## the reaction Al(CH3)F2* → Al(CH3)F* + F* on Mo(321)
RPBE//rev-vdW-DF2 results
activation energy (Ea) relative to the adsorbed reactant state: 0.21 eV
TS energy vs. gas-phase reactant: -1.36 eV

## reaction Rh(Cp)* → Rh(cyclo[CCHCHCHCH])* + H* on Rh(211)
r2SCAN+rVV10//rev-vdW-DF2 results
remark: the same calculation in rev-vdW-DF2 missed its lab check; the slab's lower magnetic state isn't used
activation energy (Ea) relative to the adsorbed reactant state: 1.05 eV

## the reaction Ru(tmm)(CO)3* → Ru(CH2C(CH)CH2)(CO)3* + H* on Ru(10-15), tmm: trimethylenemethane
optB88-vdW//rev-vdW-DF2 results
remark: the same calculation in rev-vdW-DF2 missed its lab check; it probably has a faster way to split
activation energy (Ea) relative to the adsorbed reactant state: 0.83 eV
TS energy vs. gas-phase reactant: -3.76 eV

## CH₃CCH(ads) → CH₂CCH(ads) + H(ads) on Al₃Sc(111) with mixed Al/Sc termination
r2SCAN+rVV10//rev-vdW-DF2 results
remark: the same calculation in rev-vdW-DF2 missed its lab check
activation energy (Ea) relative to the adsorbed reactant state: 1.07 eV
TS energy vs. gas-phase reactant: -1.30 eV

## *SiCl₂OCH(CH₂N(CH₃)₂)(CH₃) → *SiClOCH(CH₂N(CH₃)₂)(CH₃) + *Cl on δ-Ni₂Si(100) (Ni-term., b < a < c)
r2SCAN+rVV10//rev-vdW-DF2 results
remark: the same calculation in rev-vdW-DF2 missed its lab check
activation energy (Ea) relative to the adsorbed reactant state: 0.26 eV

## CH₃* → CH₂* + H* on the N-terminated ε-TaN(101̄1) surface
rev-vdW-DF2 results
remark: this method missed its lab check
activation energy (Ea) relative to the adsorbed reactant state: 0.55 eV

## the reaction BN* → B* + N* on Ru/Si-terminated CsCl-type RuSi(110)
optB88-vdW//rev-vdW-DF2 results
remark: the same calculation in rev-vdW-DF2 missed its lab check; the surface itself rearranges; only an estimate, as no saddle converged
activation energy (Ea) relative to the adsorbed reactant state: 1.49 eV

## reaction SiH2Cl2* → SiH2Cl* + Cl* on Ni/Si-terminated NiSi(111) precovered with 1.9 acac per nm², 1.54 nm² cell, acac: acetylacetonate
r2SCAN+rVV10//rev-vdW-DF2 results
remark: the same calculation in rev-vdW-DF2 missed its lab check on clean surfaces' barriers
activation energy (Ea) relative to the adsorbed reactant state: 0.14 eV
Ea of the reverse step, with the products adsorbed apart as the reference: 1.28 eV
TS energy vs. gas-phase reactant: -0.52 eV

## dissociation of adsorbed CH₃CO into adsorbed CH₃C and O on Ir(111)
RPBE//rev-vdW-DF2 results
activation energy (Ea) relative to the adsorbed reactant state: 1.62 eV

## cleavage of hydrogen from surface-bound CNH, with CN and H both staying adsorbed, on C54-TiSi₂(111) terminated by silicon
RPBE//rev-vdW-DF2 results
remark: the surface itself rearranges
activation energy (Ea) relative to the adsorbed reactant state: 0.96 eV